Task: estimate the r²SCAN on r²SCAN+rVV10 geometries result for an O atom (in C4H10AlO; bonded to C and Al; accepting 2 H bonds from O) of the adsorbed product of the step O-H* + AlMe2(OiPr) → O-AlMe(OiPr)* + CH4 on amorphous SiO2 surface at a coverage of 4.1 OH per nm² (coverage = 0.69/nm2) (remark: one small patch, and a learned potential made the glass; the surface is metastable, as it has a lower form; the product may have lower forms).
Answer: Bader charge on O in the ground state -1.36 e, Bader charge of O with the core hole (hole charge included) -0.79 e and core-hole-induced increase in the adsorbate's Bader electron count (overestimates CT) 0.13

Task: estimate the rev-vdW-DF2 with spin-orbit coupling result for AbC AcB-stacked antiparallel bilayer MgBr2 (site letters run upward through the stack, cations lowercase and anions uppercase) (remark: not checked against measurements).
Answer: E_VBM(Γ) − E_vac (top side) -7.308 eV, layer 1 character of the valence-band maximum (bottom layer = 1) 48 %, layer 2 character of the valence-band maximum (bottom layer = 1) 52 %, E_CBM(Γ) − E_vac (top side) -2.944 eV, fraction of the CBM probability density in layer 1 from the bottom 50 % and fraction of the CBM probability density in layer 2 from the bottom 50 %